{"compound": "Ag2GeTe3", "space_group": "Cmc21", "method": "r2SCAN+rVV10", "elastic constant C44 [GPa]": 10.0, "elastic constant C55 [GPa]": 12.1, "elastic constant C66 [GPa]": 12.9}
{"compound": "Sc3Ir2PdSn3", "space_group": "P-62m", "system": "119Sn Mössbauer parameters", "method": "r²SCAN", "isomer shift (IS) at the Sn site relative to CaSnO3 or SnO2 [mm/s]": 1.61, "quadrupolar splitting for Sn [mm/s]": -1.23, "zz component of the Sn electric-field-gradient tensor in its principal axis system [×10²¹ V/m²]": 13.6, "EFG asymmetry parameter η at the Sn site": 0.75}
{"compound": "Mn2Ni4Zn3", "space_group": "P-3m1", "method": "r²SCAN", "remark": "metallic, and in good metals electrons carry most of the heat", "K/G": 2.59, "longitudinal speed of sound [km/s]": 5.27, "transverse sound velocity [km/s]": 2.66, "mean sound velocity vm [km/s]": 2.98, "Debye temperature θD [K]": 387, "κph,min [W m-1 K-1]": 1.1}
{"compound": "ErMo(CN)8·4H2O", "space_group": "P4/nmm", "method": "HSE06", "remark": "4f levels left out", "calculated electronic band gap [eV]": 2.4}
{"compound": "Ba3PTe", "space_group": "P2_1/m", "method": "r2SCAN+rVV10", "bulk modulus B0 [GPa]": 28}
{"compound": "Ba4PtO6", "space_group": "R-3c", "method": "r²SCAN", "electron effective mass in the ab plane [m0]": 3.7, "electron m* (∥ c) [m0]": 1.2}
{"compound": "La5GeBi2", "space_group": "Pnma", "method": "r2SCAN+rVV10", "zz component of the Ge electric-field-gradient tensor in its principal axis system [×10²¹ V/m²]": 4.21, "EFG asymmetry parameter η at the Ge site": 0.21, "magnitude of e²qQ/h at the Ge site [MHz]": 20.0, "position of the highest-frequency peak in the germanium NQR spectrum [MHz]": 3.32, "zz component of the Bi electric-field-gradient tensor in its principal axis system [×10²¹ V/m²]": -10.1, "EFG asymmetry parameter η at the Bi site": 0.61}
{"compound": "C6H11NO", "space_group": "C2/c", "method": "r2SCAN+rVV10", "calculated electronic band gap [eV]": 4.9}
{"compound": "SrNiIn2", "space_group": "Cmcm", "method": "r²SCAN", "spectral width of the hyperbolic regime [eV]": 0.00, "mean imaginary part of the interband dielectric function from 800 to 2500 nm": 35}
{"compound": "Na2YRhO4", "space_group": "P2/m", "method": "r²SCAN", "enthalpy of formation [eV atom⁻¹]": -2.1}
{"compound": "SrRh2P2", "space_group": "I4/mmm", "method": "r²SCAN", "ratio of absorption cross-section to particle volume for a small sphere suspended in water at wavelengths of 400 to 700 nm [μm²/μm³]": 20, "ratio of absorption cross-section to particle volume for a small sphere suspended in water at wavelengths of 700 to 1350 nm [μm²/μm³]": 10}
{"compound": "Ra2RhNbO6", "space_group": "Fm-3m", "method": "r2SCAN + SOC", "r2SCAN band gap with spin-orbit coupling [eV]": 1.17}
{"compound": "RbKPuO4", "space_group": "Cmcm", "method": "r2SCAN+U", "volume per atom [Å3/atom]": 18}
{"compound": "MnPt2O6", "space_group": "P-31m", "method": "r²SCAN", "site-averaged Mn spin moment (incl. induced contributions) [Bohr magnetons]": 3}
{"compound": "ScPt2Al4", "space_group": "Pnma", "method": "r²SCAN", "electronic DOS at the Fermi energy [per eV per atom]": 0.44}
{"compound": "Y5PdIn4", "space_group": "P4/mmm", "method": "r²SCAN", "ρ × λ (worst axis) [×10⁻¹⁶ Ω m²]": 33.3}
{"compound": "ZnIn2Cl4", "space_group": "P2_1/m", "method": "r2SCAN+rVV10", "closest Zn–Cl contact distance [Å]": 2.24, "closest In–Cl contact distance [Å]": 2.99}
{"compound": "Li2PtF6", "space_group": "P42/mnm", "method": "r²SCAN", "slope of Eg versus pressure [meV/GPa]": 15.1, "calculated change in band gap per unit volumetric strain [eV]": -0.86, "calculated derivative of the smallest direct gap with respect to ln V [eV]": -1.16, "bulk modulus B [GPa]": 57.2}
{"compound": "La3Fe2Ge2N3", "space_group": "I4/mmm", "method": "HSE06", "calculated electronic band gap [eV]": 0.0}
{"compound": "VRuP", "space_group": "P2_1/m", "method": "r²SCAN", "Bader partial charge averaged over V sites [e]": 1.20, "Bader partial charge averaged over Ru sites [e]": -0.38, "Bader partial charge averaged over P sites [e]": -0.82}
{"compound": "Ca4InGe3", "space_group": "Pmm2", "method": "r²SCAN", "In 5s orbital occupancy per atom": 1.4, "band center ε_5s − EF of occupied In states [eV]": -5.52, "In 5p orbital occupancy per atom": 2.9, "band center ε_5p − EF of occupied In states [eV]": -1.90, "Ge 4s orbital occupancy per atom": 1.6, "band center ε_4s − EF of occupied Ge states [eV]": -8.40}
{"compound": "antiperovskite Sc3AlC", "space_group": "Pm-3m", "method": "r²SCAN", "Sc 3d orbital occupancy per atom": 1.7, "band center ε_3d − EF of occupied Sc states [eV]": -1.75, "Al 3p orbital occupancy per atom": 2.9, "band center ε_3p − EF of occupied Al states [eV]": -1.30, "C 2p orbital occupancy per atom": 3.5, "band center ε_2p − EF of occupied C states [eV]": -2.34}
{"compound": "Cs2In2As2O7", "space_group": "Imm2", "method": "r²SCAN", "calculated minimum vertical gap between the valence and conduction bands [eV]": 3.21}
{"compound": "La3Ni2Pt7", "space_group": "R-3m", "method": "r²SCAN", "electronic DOS at the Fermi energy [per eV per atom]": 0.55}